When a (105) slab of ThSi2-type yttrium disilicide (slab: large) is calculated with r²SCAN, the ΔE_O* (r2SCAN) is -1.22 eV.